crystal & symmetry & case & theory & remark & result \\
\hline
amorphous-phase InGaZnO4 & - & Zn atom (bonded to 4 O and 1 H; to 4 O without the defect; 2.02 Å from the defect) at interstitial H (charge -1; as H on metal; nearest metals In at 1.8 Å, Zn at 2.0 Å, In at 2.2 Å, In at 2.7 Å and Zn at 2.8 Å) & r2SCAN meta-GGA & not checked against measurements; a learned potential made the glass; usually not the lowest form at this charge; without the cell's charged background, about 0.2 eV higher per unit of positive charge; with the core hole its sign may differ & initial-state zinc 1s core-electron binding energy minus its mean value in the film without defects -0.17 eV; ΔEB(Zn 1s, initial state) with respect to the same site in the defect-free cell -0.13 eV \\
amorphous HfO2 with 6.7 OH/nm² & - & inhibitor layer of butyl(dimethylamino)dimethylsilane (bound by SiMe2(nBu)(NMe2) + H* → SiC6H15* + C2H7N), in-plane cell area 1.19 nm² & r2SCAN+rVV10 & this method missed its lab check on layers' densities and losses; one patch of a glass that a learned potential made & incremental reaction energy per molecule from 0 to 0.8 molecules per nm² -1.43 eV; incremental reaction energy per molecule from 0.8 to 1.7 molecules per nm² -1.18 eV; incremental reaction energy per molecule from 1.7 to 2.5 molecules per nm² -0.94 eV; incremental reaction energy per molecule from 2.5 to 3.3 molecules per nm² -0.34 eV \\
gaseous MoOI4 & - & - & PBE0-D3(BJ) & - & Mo-O bond length (central atom to ligand) 1.632 Å; closest Mo-I separation between the central atom and its ligands 2.630 Å; longest molybdenum-iodine distance from centre to ligand 2.753 Å; q_IAO of the central Mo 0.99 e; QTAIM atomic charge q(Mo) at the central atom 1.74 e \\
Rh & Fm-3m, no. 225 & - & PBEsol + non-self-consistent spin-orbit coupling on rescaled r2SCAN geometries & not checked against measurements & bulk ballistic conductance per unit area along [1-10] at 300 K 2.28 ×10¹⁵ S/m² \\
methylated amorphous SiO2 as a model for SiOCH, with 2.8 Si–CH3 nm⁻² and 1.4 OH nm⁻² & - & SiCl4 adsorbed, 1.45 nm² surface unit cell, gas-phase pressure of 10 Pa & transition-state theory on rev-vdW-DF2//r2SCAN+rVV10 & not checked against measurements; one patch of a glass that a learned potential made; the slab may have a lower form & log10 of the equilibrium fractional coverage of the molecular (non-dissociated) precursor state at 250 °C, ignoring its reactions -8.4 \\
gas-phase electron-impact dissociative ionization e + Ir(OH)2 → Ir(OH)⁺ + OH + 2e & - & - & PBE0-D3(BJ)//ωB97X-D3(BJ) & not checked against measurements; a ground state's spin is unsure & reaction threshold energy from thermochemistry at 0 K 12.58 eV \\
gas-phase reaction AlEt2Cl → AlEtCl + Et & - & - & a collision-limit estimate on PBE0-D3(BJ) & not checked against measurements & upper limit of log10 k∞ (k∞ in s⁻¹) at 200 °C -13.1; upper limit of log10 k∞ (k∞ in s⁻¹) at 300 °C -7.3; upper limit of log10 k∞ (k∞ in s⁻¹) at 400 °C -3.2 \\
amorphous multicomponent oxide with In, Ga and Zn cations in a mole ratio of 2:1:2 & - & In atom (bonded to 5 O; 3.59 Å from the defect) at an O vacancy holding one H (charge +1; as H on metal; the missing O was bonded to 1 In, 1 Ga and 1 Zn; nearest metals Ga at 1.8 Å, Zn at 1.9 Å, In at 2.2 Å, In at 3.5 Å and Ga at 3.5 Å) & HSE06 on r2SCAN geometries & such values missed their lab check, which had only other elements; a learned potential made the glass & C_Q (e²qQ/h) of ¹¹⁵In -171 MHz \\
SiClF2(a) → SiF2(a) + Cl(a) on the Si-terminated (111) face of CoSi2 & - & - & optB88-vdW//rev-vdW-DF2 & the same calculation in rev-vdW-DF2 missed its lab check & forward barrier Ea,fwd, referenced to the adsorbed reactant 0.45 eV \\
short-circuited CoSi2(001)/ZrO2(001)/CoSi2(001) capacitor with a ferroelectric Pca2_1 film and Co-terminated electrodes & - & 8 cation layers, fluorite (C1) CoSi2 pseudomorphic to the film, single ferroelectric domain, abrupt junctions, P relative to centrosymmetric cubic fluorite & HSE06 band edges on the r2SCAN+rVV10 line-up & this method missed its lab check & electron SBH at the interface on the tail side of the polarization vector 1.86 eV; Schottky barrier for electrons ΦBn (P toward the contact) 2.97 eV; hole SBH at the interface on the tail side of the polarization vector 3.71 eV; depth of the valence-band maximum below the electrode Fermi level (P toward the interface) 2.59 eV \\
gaseous SbF2⁻ & - & anion of: antimony difluoride & ωB97M-V//ωB97X-D3(BJ) & - & spin degeneracy of the electronic ground state 1 \\
isolated Ar atom on unsupported monolayer MoS2 (1H phase) with one upper-surface S vacancy & - & - & RPBE-D3(0) on r2SCAN+rVV10 geometries & r2SCAN+rVV10 missed its lab check on the few such cases measured & adsorption energy (in its physisorption well on the upper side, negative if bound) -0.136 eV \\